{"compound": "Co₂C(001) surface", "space_group": "#58", "system": "4.2 Å thin film", "method": "LDA", "mean distance to the nearest neighbour [Å]": 1.815, "distance between the film's outermost nuclei [Å]": 2.848, "shortest distance between two atoms [Å]": 1.786}
{"compound": "InCu₃O₂(0001) surface", "space_group": "#166", "system": "9.7 Å thin film", "method": "WC", "remark": "doubtful: it includes the strain energy of another functional's geometry", "surface energy [J/m2]": 0.32}
{"compound": "KBiS₂", "system": "(11-20)-oriented slab, thickness ~10 Å, Na replacing the outermost K atoms", "method": "WC", "computed band gap [eV]": 1.08}
{"compound": "orthorhombic TiNiSi(100) surface", "space_group": "#62", "system": "9.2 Å thin film", "method": "LDA", "remark": "doubtful: it includes the strain energy of another functional's geometry", "surface energy [J/m2]": 3.19}
{"compound": "HfSe2", "system": "neutral Hf vacancy in a sheet, 36-atom cell", "method": "HSE", "remark": "doubtful: a hybrid seldom loses a moment, so this one has probably kept a false state from its start", "computed widest gap near the Fermi level [eV]": 1.140, "computed gap between filled and empty levels [eV]": 0.000, "net spin moment of the cell [μB]": 0.000, "largest spin moment on one atom [μB]": 0.000}
{"compound": "auricupride (AuCu₃)", "method": "GGA-PBE", "lattice constant a [Å]": 3.796, "density [g/cm³]": 11.77, "mean distance to the nearest neighbour [Å]": 2.684, "shortest distance between two atoms [Å]": 2.684, "expt.": "a = 3.75 Å (L1_2)"}
{"compound": "beta-Ge₃N₄", "space_group": "#176", "system": "neutral Hᵢ, 28-atom supercell, N-rich conditions", "method": "GGA-PBEsol", "remark": "doubtful: it includes the strain energy of another functional's geometry", "formation energy [eV]": 1.50}
{"compound": "rock-salt NaCl", "space_group": "Fm-3m", "system": "(110) surface, 14.1 Å film", "method": "GGA-PBE", "surface energy [J/m2]": 0.32, "expt.": "NaCl (Fm-3m): surface energy 0.3 J/m² (single crystal)"}